DFT results

Calculations on a F–Fe defect pair (F(N)–Fe(Ga)) in wurtzite gallium mononitride (space group P63mc) (charge +2, Cs symmetry, atom: the defect's F, with 1 Fe and 3 Ga as neighbours) with r2SCAN yield a highest single-atom vibrational wavenumber with all other atoms frozen of 281 cm^-1, an Einstein-oscillator wavenumber ν̃_E for one atom vibrating along its second-stiffest axis in an otherwise rigid lattice of 230 cm^-1, a ν̃_E (softest axis, all other atoms fixed) of 221 cm^-1 and an Einstein frequency along the stiffest axis (all other atoms fixed, 72-site supercell, single k-point) of 278 cm^-1.